First-principles data

r2SCAN run on BaAgNaSe2 (space group Cmme) finished: mean atomic volume = 27 A^3/atom
PBEsol run on cadmium bromide (CdBr2), two-dimensional crystal, +2% uniaxial strain in its plane, at right angles to a shortest lattice vector (remark: without LO-TO splitting) finished: highest optical phonon frequency at Γ = 177 cm-1